DFT results

CsSbTeO6 (Imma, #74) by HSE06 => calculated Eg (direct) 3.08 eV, calculated SOC-corrected band gap 2.70 eV, crystal density 5.96 g cm⁻³, E_hull (compound itself excluded from the hull) -77 meV per atom
TiTa2C (Cmmm, #65), (100)-oriented surface by r²SCAN+rVV10 => WF 4.61 eV